Q: What does PET-OMAD-S (machine-learned potential) give for YTiN2 (P4/mmm) (remark: doubtful: the cell and its end members may not have kept one structure)?
A: The energy of mixing from YN and TiN in the Fm-3m structure is 256.3 meV/atom.

Q: What does DFT-PBE give for Y$_3$TiN$_4$ (Pm$\bar{3}$m) (remark: doubtful: the cell and its end members may not have kept one structure)?
A: The energy of mixing from YN and TiN in the Fm-3m structure is 170.8 meV/atom.